{"compound": "CH2N adsorbed on RhSi(011) (MnP type, b < a < c setting) with Si termination", "method": "r²SCAN+rVV10//rev-vdW-DF2", "remark": "the same calculation in rev-vdW-DF2 missed its lab check", "energy of formation from CH4(g), NH3(g) and H2(g) [eV]": 1.76}